| Formula | Space group | System | Theory | Work function [eV] | experimental value |
|---|---|---|---|---|---|
| rhombohedral Zn$_{7}$Ta$_{6}$ (10-11) surface | R-3m, No. 166 | terminated by half a plane of Ta over Ta and Zn | r²SCAN | 4.1 | - |
| tetragonal Ni$_{2}$YbGe$_{2}$ (001) surface | I4/mmm, No. 139 | terminated by Yb over Ge | r²SCAN | 2.6 | - |
| Sc2SbSe | Pnma | (100) surface, ending in SbSe over Sc | r²SCAN | 4.2 | - |
| rhombohedral Ni$_{4}$ZnO$_{8}$ (0001) surface | R-3m, No. 166 | terminated by Zn over 4 O | r²SCAN | 3.1 | - |
| tetragonal Zn$_{4}$ZrSc$_{5}$ (100) surface | P4/mmm, No. 123 | terminated by Zn (out of ZrZn$_{4}$) over 5 Sc | r²SCAN | 3.6 | - |
| Sc2SiS | Cmcm | (001) surface, ending in Sc2SiS over Sc2SiS | r²SCAN | 3.2 | - |
| Cs | Im-3m | (100) surface, ending in half a plane of Cs over Cs | r²SCAN | 1.9 | Cs (bcc, Im-3m): work function 2.14 eV (polycrystal, photoelectric) |
| YScAg2Sn2 | P3m1 | (10-12) surface, ending in half a plane of Ag over Sn | r²SCAN | 4.2 | - |
| monoclinic Ni$_{5}$Sb$_{2}$ (100) surface | C2/m, No. 12 | terminated by NiSb over NiSb, 2 Ni and 2 Ni | r²SCAN | 4.5 | - |
| tetragonal Sc$_{4}$SbTe$_{3}$ (101) surface | I4/mmm, No. 139 | terminated by half a plane of ScTe over ScTe and ScSb | r²SCAN+rVV10 | 3.3 | - |
| YCoGa5 | P4/mmm | (101) surface, ending in half a plane of Y over Ga | r²SCAN | 3.6 | - |
| tetragonal MnCu$_{3}$S$_{4}$ (112) surface | I-42m, No. 121 | terminated by Cu$_{3}$Mn over 4 S | r²SCAN | 5.7 | - |
| Ca5Si3 | I4/mcm | (101) surface, ending in half a plane of Ca over Ca and Si | r²SCAN | 3.0 | - |
| monoclinic Cu$_{4}$Bi$_{5}$S$_{10}$ (010) surface | C2/m, No. 12 | terminated by Cu4Bi5S10 over Cu4Bi5S10 | r²SCAN | 5.0 | - |
| V3S4 | P63/m | (10-10) surface, ending in V over S | r²SCAN | 4.1 | - |
| orthorhombic Zn$_{2}$Er (101) surface | Imma, No. 74 | terminated by Er over Er | r²SCAN | 3.0 | - |
| Mn2InCr3Se8 | R-3m | (0001) surface, ending in half a plane of In over Mn | r²SCAN | 5.2 | - |
| triclinic Ag$_{3}$SbF$_{12}$ (001) surface | P-1, No. 2 | terminated by half a plane of F over F and 2 F | r²SCAN | 8.9 | - |
| tetragonal Al$_{3}$Fe$_{4}$Ge (100) surface | P4/mmm, No. 123 | terminated by half a plane of Fe over Al$_{3}$Ge | r²SCAN | 4.1 | - |
| tetragonal Pd$_{4}$Se (102) surface | P-42$_{1}$c, No. 114 | terminated by Pd over Se | r²SCAN | 5.0 | - |
| monoclinic GeAsTe$_{3}$ (100) surface | P2$_{1}$/m, No. 11 | terminated by Ge over Te | r²SCAN+rVV10 | 4.8 | - |
| tetragonal Ga$_{3}$NbZr$_{4}$ (110) surface | I4/mcm, No. 140 | terminated by Nb$_{2}$Ga$_{2}$ over 2 Zr | r²SCAN | 4.7 | - |
| tetragonal AgPd$_{2}$Ca$_{3}$ (001) surface | P4/mmm, No. 123 | terminated by half a plane of Ag over Ca | r²SCAN | 3.8 | - |
| tetragonal AlFe$_{3}$Si$_{2}$ (001) surface | P4/mmm, No. 123 | terminated by Fe over Si | r²SCAN | 4.2 | - |
| rhombohedral InHgAsSe (0001) surface | R3m, No. 160 | terminated by Hg over Se | r²SCAN+rVV10 | 4.6 | - |
| tetragonal In$_{3}$ZnLa$_{4}$ (100) surface | P4/mmm, No. 123 | terminated by half a plane of La over ZnIn$_{3}$ | r²SCAN | 2.6 | - |
| cubic ZnTi$_{3}$C (110) surface | Pm-3m, No. 221 | terminated by half a plane of Ti over TiZnC | r²SCAN | 2.7 | - |
| YAgBi2 | P4/nmm | (001) surface, ending in 2 Bi over Y | r²SCAN+rVV10 | 4.8 | - |
| Y3Mg3PdGa2 | P-62m | (10-10) surface, ending in half a plane of Mg over Ga | r²SCAN | 3.8 | - |
| cubic AlCo$_{2}$Si (111) surface | Fm-3m, No. 225 | terminated by Co over Si | r²SCAN | 4.0 | - |
| cubic FeMnTiGe (110) surface | F-43m, No. 216 | terminated by FeMnTiGe over FeMnTiGe | r²SCAN | 4.3 | - |
| cubic Al$_{4}$In$_{3}$Sr$_{11}$ (111) surface | Fm-3m, No. 225 | terminated by Sr over Al | r²SCAN | 2.9 | - |